{"compound": "Cd3PCl3", "space_group": "P-3m1", "method": "DFT-HSE06", "theoretical smallest direct gap [eV]": 3.07, "theoretical energy gap including spin-orbit interaction [eV]": 2.92, "experimental value": "Cd3PCl3 (phase not stated): optical gap 2.7 eV (UV-visible absorption)"}
{"compound": "half-Heusler SnPdZr (210) surface", "method": "r²SCAN+rVV10", "specific surface energy [J/m²]": 2.1}
{"compound": "monoclinic Al2SrO4 (001) surface", "method": "band alignment in G0W0 (on r²SCAN's bands)", "remark": "from the mean of two faces 1.4 eV apart; about 0.6 eV more on a face of like energy", "quasiparticle ionisation energy (IE) from G_0W_0 [eV]": 8.49, "one-shot GW electron affinity at the most stable facet [eV]": 1.08}
{"compound": "PbAuEu2", "space_group": "P4/mmm", "method": "DFT-r2SCAN", "incompressibility [GPa]": 46}
{"compound": "AgCrS2O8", "space_group": "C2/m", "method": "DFT-HSE06", "theoretical smallest direct gap [eV]": 4.24}
{"compound": "Ru3Nb2Mg (10-10) surface", "space_group": "P-3m1", "method": "DFT-r2SCAN", "specific surface energy [J/m²]": 2.6}
{"compound": "TaKO3", "space_group": "Pm-3m", "method": "G0W0 with spin-orbit coupling", "theoretical E_gap [eV]": 3.7, "experimental value": "band gap 3.6 eV (n-type)"}
{"compound": "Gd8Lu7IrO24", "space_group": "P-1", "method": "DFT-HSE06", "theoretical E_gap [eV]": 4.1}
{"compound": "AlDyO3 perovskite (100) surface", "method": "band alignment in G0W0 (on r²SCAN's bands)", "remark": "about 0.4 eV less on a face of like energy; 4f levels left out", "quasiparticle ionisation energy (IE) from G_0W_0 [eV]": 8.69, "G0W0 electron affinity [eV]": 0.13, "G0W0 valence band offset (hole barrier) from rutile TiO2 [eV]": 0.51, "G_0W_0 min(CBO, VBO) vs. rutile TiO2 [eV]": 0.51}
{"compound": "Ti2PbO5", "space_group": "Pmmn", "method": "r²SCAN+rVV10", "magnetic moment per atom [μB/atom]": 0.0}
{"compound": "Ba4LaO5", "space_group": "I4", "method": "DFT-r2SCAN", "E_form [eV per atom]": -2.8}
{"compound": "NiLi2O3", "space_group": "C2/m", "method": "DFT-HSE06", "theoretical E_gap [eV]": 2.9}
{"compound": "TcTi3", "space_group": "Immm", "method": "DFT-r2SCAN", "incompressibility [GPa]": 148}
{"compound": "Co9Si4B2", "space_group": "I-42m", "system": "interstitial H atom", "method": "DFT-r2SCAN", "H binding energy (one added atom) [eV]": -0.24, "relaxation volume of one H interstitial [Å3]": 2.3, "change in total cell magnetisation on addition of one hydrogen atom [μ_B]": 0.08, "drop in the cell's total magnetization with one H atom added [μ_B]": -0.08}
{"compound": "lanarkite-type MoPb2O5 (11-1) surface", "system": "another cut", "method": "r²SCAN+rVV10", "specific surface energy [J/m²]": 0.4}
{"compound": "K4ZrTe4", "space_group": "P42/nmc", "method": "DFT-HSE06", "theoretical smallest direct gap [eV]": 2.93}